First-principles data

[r2SCAN ΔSCF on r2SCAN+rVV10 geometries] bare Si(100) p(2×2) surface with tilted dimers, Pt atom (bonded to 4 C, and to Si of the surface) of intact adsorbed Pt(MeCp)Me3, adsorbed at an areal density of 0.85/nm² (remark: not checked against measurements; partly dissociated, with a bond stretched by over 18%; at best metastable, as a reacted form is lower; less sure for a transition metal in a compound): initial-state part of the Pt 4f7/2 shift (relative to Pt bonded to 8 C in gaseous Pt(MeCp)Me3) = 1.31 eV